Within PBEsol, a Ti_Ru× center in B2 RuTi (32-site supercell, μ_Ti at the Ti-rich limit) (remark: doubtful: it includes the strain energy of another functional's geometry) is found to have a formation energy E_f of 0.18 eV.
A W_S× center in a sheet of SSeW (supercell size: 36 atoms) was studied in HSE06 (remark: doubtful), where its E_vac − E_CBM equals 3.69 eV.
Within LDA, the (11-20) facet of rhombohedral Cd₂IP (R3m, rhombohedral) (thickness t = 8.7 Å) is found to have a calculated Eg^dir of 1.294 eV.
A Nbᵢ× center in hexagonal niobium diselenide (P6₃/mmc, hexagonal) (36-site supercell, μ_Nb at the Nb-rich limit) was studied in MACE-MPA-0 (machine-learned potential) (remark: doubtful: it includes the strain energy of another functional's geometry), where its formation energy E_f equals -0.10 eV.
Within r2SCAN0, spinel Al₂HgS₄ is found to have a calculated maximum gap around the Fermi energy of 3.200 eV and a calculated electronic gap between occupied and empty levels of 3.200 eV.
Within PBE, the (110) surface of Fe2CoNiB2 (Fmm2) (7.1 Å film) is found to have an E_vac − EF of 4.30 eV.
Ga2Al3P4As (Cm) was studied in PET-MAD-S 1.6 (machine-learned potential), where its mean atomic volume equals 20.9 Å3/atom.
zinc-blende AlP (F-43m) was studied in r2SCAN, where its mean atomic volume equals 20.6 Å3/atom.
The (11-20) facet of rhombohedral ordered PbSe₀.₈Te₀.₂ (R-3m, rhombohedral) (thickness t = 8.7 Å) was studied in r2SCAN, where its ionization energy equals 4.89 eV.
Within PBE+D3(BJ), rhombohedral indium monotelluride (R3m, rhombohedral) is found to have an a-axis length of 4.324 Å, a lattice constant c of 26.07 Å, a crystal density of 5.722 g cm⁻³, a ⟨dNN⟩ of 2.825 Å and an average spacing between adjacent layers of 8.691 Å. When InTe (I4/mcm) is measured, the density is 6.29 g/cm³ (298 K).
Within r2SCAN, monoclinic Co₂Fe₅NiPt₂ (P2/m, monoclinic) is found to have a net spin moment of 1.97 μB per atom.
A Te_I center (site 1 of 3) in trigonal I₆Pb₂Sn (P-3m1, trigonal) (1/24 substitution) was studied in r2SCAN+rVV10, where its total spin magnetic moment of the cell equals 1 μB and its maximum local spin moment equals 0.299 μB.
A 2D sheet of 1T-tin(IV) selenide (number of layers: 2) was studied in HSE06@PBE, where its calculated band gap Eg equals 1.33 eV. Measurements on bulk SnSe2 (CdI2 type (C6), P-3m1) find a band gap of 1.0 eV (indirect).
A 2D sheet of rhombohedral ordered GaTe₀.₅Se₀.₅ (R3m, rhombohedral) (number of layers: 4) was studied in PBEsol+D3 (remark: doubtful), where its E_vac − E_CBM equals 5.10 eV.
Within PBE+D3(BJ), N substituting for S (next to 2 Hf and 1 Ti) in HfTiS2Se2 (Pm) (1 in 8) is found to have a ΔE_sub of 0.95 eV.
cubic Co₄CuSi₇ (P-43m, cubic) was studied in rev-vdW-DF2 (remark: doubtful: it includes the strain energy of another functional's geometry), where its E_form equals -0.35 eV per atom.
S substituting for F in alpha-quartz BeF2 (P3121) (1 in 18) was studied in r2SCAN (remark: doubtful), where its lattice constant c equals 5.280 Å and its per-atom volume change ΔV/V0 equals 8.595 %.
cubic Br₆CaCsRbZn (F-43m, cubic) was studied in PBE (remark: doubtful: the cell and its end members may not have kept one structure), where its E_mix (ref. Cs₂CaZnBr₆ and Rb₂CaZnBr₆, both Fm-3m) equals 0.373 meV per atom.
Within rev-vdW-DF2, a 2D sheet of orthorhombic ordered Sn₀.₅Ge₀.₅Se (Pmc2₁, orthorhombic) (number of layers: 3) (remark: doubtful) is found to have an ionization energy of 4.93 eV.
The (11-20) facet of rhombohedral AsISn₂ (R-3m, rhombohedral) (thickness t = 6.4 Å) was studied in LDA, where its surface energy equals 0.51 J m-2.
A neutral Ta vacancy (next to 3 S and 3 Se) in Ta2Mo2SSe7 (P3m1) (36-atom cell, from the pure elements) was studied in MACE-MPA-0 (machine-learned potential) (remark: doubtful: it includes the strain energy of another functional's geometry), where its formation energy E_f equals 3.78 eV.
Within PBE, N substituting for O in cubic SrZrO3 (Pm-3m) (8.33% N) is found to have a calculated maximum gap around the Fermi energy of 2.773 eV and a calculated electronic gap between occupied and empty levels of 0.000 eV.
The (11-20) facet of ferroelectric LN (R3c, rhombohedral) (thickness t = 5.1 Å) was studied in PET-MAD-S 1.6 (machine-learned potential), where its surface energy equals 1.04 J m-2.
The (110) facet of tetragonal GaNi₃Zn₂ (P4/mmm, tetragonal) (thickness t = 5.9 Å) was studied in r2SCAN, where its E_vac − EF equals 4.67 eV.
A Zn_Mg× center (site 1 of 2) in trigonal CdMgO₃Zn (P3m1, trigonal) (36-atom supercell, referenced to the pure elements) was studied in MACE-MPA-0+D3(BJ) (machine-learned potential), where its formation energy E_f equals 2.45 eV.
Within LDA, cubic Ga₈NP₇ (Fm-3m, cubic) (remark: doubtful: it includes the strain energy of another functional's geometry) is found to have an E_form of 0.01 eV per atom.
The (110) facet of tetragonal CuNiRu (I4mm, tetragonal) (thickness t = 5.5 Å) was studied in r2SCAN (remark: doubtful: it includes the strain energy of another functional's geometry), where its surface energy equals 2.46 J m-2.
alpha-lanthanum disulfide was studied in PBEsol, where its a-axis length equals 8.100 Å, its cell length b equals 4.074 Å and its lattice constant c equals 8.070 Å.
Within PBEsol, a neutral Si-on-Ta antisite in TiTaSi4 (F222) (48-atom cell) is found to have a density of states within about 0.4 eV of the Fermi energy of 0.340 states/eV per atom.
Within HSEsol, a 2D sheet of BrClCr₂O₂ is found to have an E_vac − E_CBM of 4.10 eV.
orthorhombic MoTi (Cmmm, orthorhombic) was studied in PBEsol, where its density of states within about 0.2 eV of the Fermi energy equals 1.145 states/eV per atom and its average electron speed at the Fermi level equals 4.627 10⁵ m/s.
A slab model of the (110) surface of gallium(III) nitride (ca. 8 Å thick, outermost gallium exchanged for boron) was studied in WC, where its ionization energy equals 5.97 eV.